compound; space group; case; method; m_e* [m_0]
mercury indium selenide (HgIn2Se4); C2, monoclinic; -; r²SCAN; 0.12
Ge2HfO16SiSn4; Fmmm, orthorhombic; -; PBE; 0.22
ordered InSe0.5S0.5; P3m1, trigonal; two-dimensional crystal, 2-layer slab; vdW-DF-C09; 0.19
SnGeSi2O8; C2; -; PBEsol; 0.60
LiO6SbSn2; R3, rhombohedral; -; PBE; 1.75
ordered Hf0.75Zr0.25O2; P21, monoclinic; -; PBEsol; 1.32
LaSc3Co4Te4 (lanthanum scandium cobalt telluride); P-43m, cubic; -; PBE; 0.65
delta-gallium(II) selenide; P63mc, hexagonal; two-dimensional crystal, 1 monolayer; GLLB-SC; 0.17